First-principles data

## Cu6In2BiSb [P-6m2, #187]
OFR2 results
reflectance at 589 nm: 72.46 %
refractive index at 589 nm: 1.992
extinction coefficient at 589 nm: 4.470
refractive index at 193 nm: 0.768
extinction coefficient at 193 nm: 2.013

## BeZn3S4 [P-43m, #215]
DFT-LDA results
hole mass (harmonic mean over directions): 0.444 m_e

## La7O5F11 [C2, #5]
r2SCAN meta-GGA results
hole mass (harmonic mean over directions): 5.257 m_e

## NbVPt2 [P4/mmm]
HLE17 results
calculated band gap: 0.00 eV

## CaWSe4 [I41/a, #88]
PET-MAD-S 1.6 (machine-learned potential) results
volume: 27.5 Å³/atom

## PuAl2 [Cmmm, #65]
PBEsol+SOC results
magnetic moment: 0.00 μB/atom

## Al8N2P4SbAs [Amm2, #38], -0.75% uniaxial strain parallel to [001]
r2SCAN meta-GGA results
calculated band gap: 0.00 eV

## ordered In0.5Ga0.5S [P3m1, #156], at the lattice parameters of InGaSe2
PBEsol+D3(BJ) results
hole mass (harmonic mean over directions): 0.707 m_e

## CCl2F3I [Cmce, #64], +1.2% uniaxial strain parallel to [001]
r2SCAN+D3(BJ) results
remark: doubtful
electron effective mass: 3.18 m_e

## NpIr2Si2 [P4/nmm, #129], +2.25% uniaxial strain parallel to [001]
HSE06 hybrid DFT results
remark: not the ground state
density of states within about 0.2 eV of the Fermi level: 0.511 states/eV per atom
spin polarisation near the Fermi level: 15.32 %
largest spin moment on one atom: 3.638 μB
energy relative to the unstrained cell: 5.621 meV/atom
uniaxial stress, positive in tension: 4.752 GPa

## MgLa2CoC [P4/mmm, #123], at a pressure of 6 GPa
HSE06 hybrid DFT results
calculated band gap: 0.00 eV

## C20H16Cl4Cu4P4 [P-1]
HSE06+D3(BJ) results
formation energy: -0.04 eV/atom

## Mn2Zn3Al3 [Pmmm, #47]
DFT (PBEsol) results
density of states within about 0.2 eV of the Fermi level: 0.339 states/eV per atom
spin polarisation near the Fermi level: -14.63 %
largest spin moment on one atom: 2.439 μB

## Eu4MgZn3Ge4 [Imm2]
DFT (PBEsol) results
remark: without LO-TO splitting
highest zone-center phonon: 330 cm-1

## C4H10N4O2 [P-1, #2], at a pressure of 4 GPa
HSE06+D3 results
remark: doubtful
hole mass (harmonic mean over directions): 6.158 m_e

## Pd2Ge3 [P63/mmc, #194]
HSE06 hybrid DFT results
formation energy: -0.32 eV/atom

## Cs2RhCl5 [P4/mmm, #123]
SevenNet-0 (machine-learned potential) results
bulk modulus: 12 GPa

## 36H-silicon carbide, biaxially strained by -2.25% in the (0001) plane, cell otherwise fixed
HSE06 hybrid DFT results
electron effective mass: 0.51 m_e
measured: unstrained SiC (alpha, wurtzite, P63mc): electron mass = 0.6 m_e (300 K)

## Cd2BiCl [R3m]
r2SCAN meta-GGA results
volume: 34.9 Å³/atom

## YZnAl [P63/mmc, #194], -2.4% biaxial strain parallel to (0001)
SevenNet-0 (machine-learned potential) results
volume: 20.5 Å³/atom

## Co7Ag [P-6m2]
DFT (PBEsol) results
magnetic moment: 1.41 μB/atom

## SbS2 [C2/m], +3% biaxial strain in the (001) plane
r2SCAN+D3(BJ) results
calculated band gap: 1.13 eV

## C3H3IO2 [Cmce, #64], at a pressure of 2 GPa
vdW-DF-cx results
electron effective mass: 1.90 m_e

## Pb2H6Zn [P21/c, #14]
rVV10 results
volume: 15.2 Å³/atom